Compound, Space group, Method, Formation energy relative to the convex hull [meV per atom], Cohesive energy E_c [eV/atom], Volumetric mass density [g/cm³], ΔH_f (incl. SOC) [eV/atom]
Tl4Ta2Se11, P-1, r2SCAN+rVV10, 0.0, 3.84, 7.11, -0.527